Calculated properties

Q: What does RPBE give for P diffusion along the coincidence interface of Cu(111) with bcc Ta(110) (matched at 14:10 surface cells, rotated by 10.2°, Ta strained by 3.1% and -2.7%) (remark: the same calculation in r2SCAN missed its lab check; an idealized interface)?
A: The Em of the substitutional P–Cu vacancy pair along [-101] is 0.95 eV, the Em of the substitutional P–Cu vacancy pair along [1-21] is 0.95 eV, the P interstitial/interstitialcy migration energy, [-101] direction is 1.72 eV and the P interstitial/interstitialcy migration energy, [1-21] direction is 1.72 eV.

Task: estimate the RPBE result for interphase-boundary diffusion of P along coincidence-matched Cu(111)/β-Si3N4(0001) (9:1 surface unit cells, twist angle 0°, in-plane strain in Si3N4 of -0.3% and -0.3%) (remark: the same calculation in r2SCAN missed its lab check; an idealized interface).
Answer: Em of the substitutional P–Cu vacancy pair along [-101] 0.89 eV and Em of the substitutional P–Cu vacancy pair along [1-21] 0.89 eV